Task: estimate the LAK result for PdNiCs₂C₄N₄Br₂ [No. 139].
Answer: net moment 0.14 μB per atom

Task: estimate the DD-r²SCANH result for SrPdF6 [R-3].
Answer: calculated widest gap near the Fermi level 7.622 eV and calculated gap between filled and empty levels 7.622 eV

Q: What does r²SCAN give for SnCa₂Se₄ (0 1 0) [No. 55] (17.5 Å film)?
A: The ionization potential is 5.40 eV.

Task: estimate the r²SCAN result for the Ag_{Cu} defect in CuYF₆ [No. 148] (1 in 4) (remark: doubtful).
Answer: calculated gap between filled and empty levels 1.393 eV